Crystal & Space group & Method & Magnetization M [μB/atom] \\
\hline
CdB₂O₄ & Pc & r2SCAN & 0.0 \\